Formula; Space group; Case; Functional; Result
GaSc5N6; P-6m2; -; PET-OMat-S (machine-learned potential); V/N 13.3 Å3/atom
CdSrF2I2; R-3m; -; DFT (PBEsol); heat of formation -2.24 eV atom⁻¹
Ge2N2O; Cmc21; -1% uniaxial strain along [001]; LDA+SOC; computed E_g (direct) 3.013 eV
TaVS4; P-6m2; -; DFT (LDA); net spin moment 0.12 μB/atom